| formula | space group | case | theory | remark | result |
|---|---|---|---|---|---|
| Pd₂Lu₇Te₂ | No. 44 | r²SCAN geometry, a < c < b setting | LAK + Boltzmann transport with a constant relaxation time | the same calculation in r2SCAN missed its lab check on Hall coefficients for a constant mean free path; so anisotropic that a polycrystal's value can lie far from the mean | ordinary Hall coefficient R0 at 295 K in a weak field parallel to a (negative for electron-like carriers) 2.15 ×10⁻¹⁰ m³/C; ordinary Hall effect (OHE) coefficient in a weak b-axis magnetic field at 295 K (negative for electrons) -5.31 ×10⁻¹⁰ m³/C; ordinary Hall resistivity per unit field ρH/B at 295 K for weak B along c (negative for electron-like conduction) -0.081 ×10⁻¹⁰ m³/C; direction-averaged initial slope dρ_H/dB of the ordinary Hall resistivity at 295 K (negative if electron-like) -1.08 ×10⁻¹⁰ m³/C |
| Pd₃Ta₄Te₁₆ | No. 12 | structure optimized with r2SCAN, axes chosen so that a > c > b | LAK + Boltzmann transport with a constant mean free path | the same calculation in r2SCAN missed its lab check; without dispersion, so weakly bound layers or chains may lie too far apart; the mean Hall coefficient's sign depends on the scattering that is assumed; may not be converged; so anisotropic that a polycrystal's value can lie far from the mean | direction-averaged initial slope dρ_H/dB of the ordinary Hall resistivity at 295 K (negative if electron-like) 6.68 ×10⁻¹⁰ m³/C |